Computed values

CoN$_{2}$Ti in I$\bar{4}$2d | DFT (r2SCAN) | bulk modulus K 167 GPa
CsGa$_{5}$Sb$_{6}$ in P4$_{2}$/nnm | r2SCAN+rVV10 | bulk modulus K 38 GPa
Co$_{2}$InSbTa$_{2}$ in P$\bar{4}$m2 | r2SCAN+rVV10 | bulk modulus K 182 GPa
Cu2TiSe3 in Pmmn | DFT (r2SCAN) | bulk modulus K 20 GPa
As$_{2}$GaLiSiTe in Cc | r2SCAN+rVV10 | bulk modulus K 49 GPa
Li$_{5}$Sb$_{4}$Si in P4/m | DFT (r2SCAN) | bulk modulus K 44 GPa
Ni$_{3}$O$_{4}$ in C2/m | r2SCAN+U | bulk modulus K 189 GPa
As$_{8}$MgSn in C222$_{1}$ | r2SCAN+rVV10 | bulk modulus K 51 GPa
LaNNa3 in P4/nmm | DFT (r2SCAN) | bulk modulus K 17 GPa
GeO$_{5}$Pm$_{2}$ in P2$_{1}$/c | DFT (r2SCAN) | bulk modulus K 133 GPa
KSeTl in P2$_{1}$/m | r2SCAN+rVV10 | bulk modulus K 18 GPa
VMoO5F in Pc | r2SCAN+U | bulk modulus K 36 GPa
Li$_{2}$N$_{4}$SnW in Pmn2$_{1}$ | DFT (r2SCAN) | bulk modulus K 87 GPa
B$_{4}$NbSc in Immm | DFT (r2SCAN) | bulk modulus K 249 GPa
rutile O$_{2}$Os | DFT (r2SCAN) | bulk modulus K 311 GPa
Co$_{2}$FeNi$_{3}$Pt$_{3}$ in C2 | DFT (r2SCAN) | bulk modulus K 221 GPa